DFT results

Calculations on Te_Cd in zincblende CdTe (charge 0, atom: Te with 3 Cd at 2.76 Å, 2.8 Å from the defect) with PBEsol ΔSCF on r2SCAN geometries (remark: such values missed their lab check, which had only other elements) yield a Te 3d core-level binding energy shift from the defect-free crystal of -0.56 eV.
With HSE06 ΔSCF on r2SCAN geometries, we obtain for C on As's site next to Te on As's site in zinc-blende GaAs (F-43m) (charge 0, atom: Te with 4 Ga at 2.67 to 2.76 Å, part of the defect) (remark: such values missed their lab check, which had only other elements; one k-point can split like atoms by about 0.3 eV) a Te 3d core-level shift with respect to Te_As in the +1 charge state of -0.32 eV.